| crystal | system | method | remark | desorption energy of the etching product [eV] |
|---|---|---|---|---|
| InF3(01-12) | reaction In(CH3CN)* + 3 F* → In vacancy + InF3(CH3CN)(g) at a top In atom (originally bonded to 6 F), simulation cell with a 1.17 nm² cross-section parallel to the surface | rev-vdW-DF2//r²SCAN+rVV10 | not checked against measurements | 4.06 |
| LaCl3(10-10) | reaction La(acnac)3* → La vacancy + La(acnac)3(g) (acnac = 4-iminopent-2-en-2-olate) at a top La atom (originally bonded to 8 Cl), simulation cell with a 1.96 nm² cross-section parallel to the surface | rev-vdW-DF2//r²SCAN+rVV10 | not checked against measurements; a state may be metastable | 4.07 |
| HfF4 (100) with one HfF4 unit added | reaction HfI4* → HfI4(g) at the added Hf atom (originally bonded to 6 F), simulation cell with a 1.52 nm² cross-section parallel to the surface | RPBE//r²SCAN+rVV10 | not checked against measurements | -0.57 |
| 6-coordinate surface site on α-AlF3(01-12) | reaction Al(NMe2)3* → Al vacancy + Al(NMe2)3(g) at a top Al atom (originally bonded to 6 F), simulation cell with a 1.92 nm² cross-section parallel to the surface | RPBE//r²SCAN+rVV10 | not checked against measurements | 2.09 |
| fluorinated monoclinic HfO2(-111) surface at a F coverage of 18.3 nm⁻² | reaction Hf(PEt3)2* + 4 F* → Hf vacancy + HfF4(PEt3)2(g) at a top Hf atom (originally bonded to 6 F; already out on the surface, 6.3 Å from its lattice site), 1.31 nm² cell of a rebuilt version of the surface | ωB97M-V//r²SCAN+rVV10 | not checked against measurements; crowded by its periodic images; the surface has many rebuilt forms, and lower ones may exist; the surface is metastable, as it has a lower form | 4.37 |
| LaF3(0001) | reaction La(NH2)3* → La vacancy + La(NH2)3(g) at a top La atom (originally bonded to 9 F), simulation cell with a 1.33 nm² cross-section parallel to the surface | rev-vdW-DF2//r²SCAN+rVV10 | not checked against measurements; a state may be metastable | 5.13 |
| bixbyite-structure In2O3(111) fluorinated to 3.4 F per nm² | reaction In(OCH3)2* + F* → In vacancy + InF(OCH3)2(g) at a top In atom (originally bonded to 3 O and 3 F), simulation cell with a 1.78 nm² cross-section parallel to the surface | rev-vdW-DF2//r²SCAN+rVV10 | not checked against measurements | 6.01 |
| hexacoordinate site on the (01-12) face of GaF3 | reaction Ga(acac)3* → Ga vacancy + Ga(acac)3(g) at a top Ga atom (originally bonded to 6 F), simulation cell with a 2.01 nm² cross-section parallel to the surface | ωB97M-V//r²SCAN+rVV10 | not checked against measurements; a state may be metastable | 3.78 |